Formula  Symmetry  Case  measured  Functional  Remark  Net moment [μB per atom]
Ca2I6Mn  P-31m  at a pressure of 0.5 GPa  -  DFT (LDA)  -  0.6
Ag8Ti5V  Cmmm  +1.2% biaxial strain parallel to (001)  -  DFT (PBEsol)  not the ground state  0.1
BCo2  I4/mcm  uniaxial strain ε = +1% along [110]  unstrained BCo2 (Al2Cu type, I4/mcm): saturation moment per atom 0.507 μB (bulk magnetic measurements)  SOGGA11  -  0.7
NiOF3  C2/m  -1.6% uniaxial strain along [010]  -  r2SCAN+rVV10  doubtful  0.4